First-principles data

Compound & Symmetry & System & Theory & Remark & Result \\
\hline
BaI2O6 & C2/c & Cl substituting for O (site 3 of 3), 1 in 24 & RS-DDH & - & calculated E_LUMO − E_HOMO 2.759 eV; net μ_spin per cell 1 μB; maximum local spin moment 0.153 μB \\
Hg3Zn5S5Se3 & P3m1 & - & MS0 & - & calculated E_LUMO − E_HOMO 0.072 eV \\
InGa5AlAs7 & Cm & S substitutional on As (S_As) (site 7 of 7), 1 of 21 replaced & DFT (LDA) & - & calculated E_LUMO − E_HOMO 0.000 eV \\
InGa4Al2As7 & R3m & neutral Al-on-As antisite (Al_As) (site 5 of 7), simulation box of 42 atoms & PBEsol+D3 & doubtful: the moment doesn't fit the electron count, so bands are partly filled on this k-mesh & calculated E_LUMO − E_HOMO 0.000 eV \\
Mg6SiO8 & Fm-3m & neutral Si-on-Mg antisite (Si_Mg), simulation box of 60 atoms & DD-RSH-CAM & - & calculated E_LUMO − E_HOMO 4.769 eV \\
ZrSi2C3 & Pmm2 & neutral H interstitial defect (H_i), simulation box of 24 atoms & DFT-r2SCAN & - & calculated E_LUMO − E_HOMO 0.000 eV; calculated largest energy gap near the Fermi level 0.205 eV \\
K3NiO2 & P42/mnm & neutral K vacancy defect (v_K) (12-fold site), simulation box of 24 atoms & DFT-HSE06 & - & calculated E_LUMO − E_HOMO 1.289 eV; net μ_spin per cell 5 μB; maximum local spin moment 1.463 μB \\
rocksalt PbTe & - & Pd substitutional on Pb (Pd_Pb), 1 of 16 replaced & DFT-r2SCAN & - & calculated E_LUMO − E_HOMO 0.000 eV \\
CaMnF5 & C2/c & Mg substitutional on Mn (Mg_Mn), 1 of 4 replaced & DFT-r2SCAN & not the ground state & calculated E_LUMO − E_HOMO 0.348 eV \\
Sr3As2 & P-3m1 & Ge substitutional on As (Ge_As), 1 of 12 replaced & DFT-HSE06 & - & calculated E_LUMO − E_HOMO 0.446 eV; net μ_spin per cell 1 μB; maximum local spin moment 0.241 μB \\
Cd5Hg3Se2Te6 & Pmm2 & P substituting for Te (site 2 of 4), 1 in 12 & DFT (LDA) & - & calculated E_LUMO − E_HOMO 0.000 eV \\
cubic CaSiO3 perovskite & Pm-3m & Mo substitutional on Si (Mo_Si), 1 of 8 replaced & DFT-HSE06 & - & calculated E_LUMO − E_HOMO 1.673 eV; net μ_spin per cell 2 μB \\
Li6CuB4O10 & P1 & neutral O vacancy defect (v_O) (site 4 of 10), simulation box of 42 atoms & DSH & - & calculated E_LUMO − E_HOMO 4.580 eV; net μ_spin per cell 0.000 μB; maximum local spin moment 0.688 μB \\
Pb4S3Se & P2/m & neutral Se-on-S antisite (Se_S) (site 1 of 3), simulation box of 32 atoms & r²SCAN+SOC & - & calculated E_LUMO − E_HOMO 0.000 eV \\
Ba4MnTaO8 & Cmmm & - & DFT-PBEsol & - & calculated E_LUMO − E_HOMO 0.152 eV \\
chalcopyrite ZnSnAs2 & - & Pt substitutional on Zn (Pt_Zn), 1 of 8 replaced & DFT-HSE06 & - & calculated E_LUMO − E_HOMO 0.000 eV \\
Ti2HgCl4 & P-1 & S substitutional on Cl (S_Cl) (site 2 of 2), 1 of 16 replaced & N12 & doubtful: a missing or small moment may come from starting with too little spin, or none & calculated E_LUMO − E_HOMO 0.000 eV \\
Ta7NbC4 & P3m1 & - & DFT-HSE06 & - & calculated E_LUMO − E_HOMO 0.000 eV \\
Sc4CSn2 & I4/mmm & Si substitutional on C (Si_C), 1 of 5 replaced & CAM-B3LYP & - & calculated E_LUMO − E_HOMO 0.000 eV \\
Ga5AlP5Sb & Pmm2 & neutral Ga vacancy (site 2 of 5), 24-atom cell & HSE03 & - & calculated E_LUMO − E_HOMO 0.000 eV \\
Hg2OCl & P-1 & N substituting for O, 1 in 8 & vdW-DF-C09 & - & calculated E_LUMO − E_HOMO 0.767 eV \\
ZrTiSn2Se8 & P3m1 & - & DFT (LDA) & - & calculated E_LUMO − E_HOMO 0.033 eV \\
LiFeO3 & P1 & Ru substitutional on Fe (Ru_Fe) (site 2 of 2), 1 of 6 replaced & DFT-PBEsol & not the ground state; doubtful & calculated E_LUMO − E_HOMO 0.186 eV \\
SnGe6Si9 & Pm & neutral H interstitial defect (H_i), simulation box of 32 atoms & DFT-PBEsol & - & calculated E_LUMO − E_HOMO 0.000 eV \\
CuF3 & P6322 & Cd substitutional on Cu (Cd_Cu), 1 of 6 replaced & DFT (LDA) & - & calculated E_LUMO − E_HOMO 0.000 eV \\
Hg3SSe2 & Cc & - & DFT-HSE06 & - & calculated E_LUMO − E_HOMO 0.090 eV \\
La6SiGe2Se3 & C2/m & neutral Si-on-Ge antisite (Si_Ge), simulation box of 36 atoms & HISS & - & calculated E_LUMO − E_HOMO 0.000 eV \\
Cs3As & P63cm & - & vdW-DF & - & calculated E_LUMO − E_HOMO 0.073 eV \\
KAgF4 & I4/mcm & neutral K vacancy, 24-atom cell & DD-r²SCANH & - & calculated E_LUMO − E_HOMO 2.515 eV; net μ_spin per cell 1 μB; maximum local spin moment 0.857 μB \\
Sb2AsS2 & C2/m & Nb substitutional on Sb (Nb_Sb) (3-fold site), 1 of 12 replaced & DFT-PBEsol & - & calculated E_LUMO − E_HOMO 0.000 eV \\
PdCuGaO4 & Imma & Sn substituting for Pd, 1 in 4 & DFT-PBEsol & - & calculated E_LUMO − E_HOMO 0.117 eV \\
Hg7ZnTe8 & Amm2 & - & DFT-PBEsol & - & calculated E_LUMO − E_HOMO 0.000 eV \\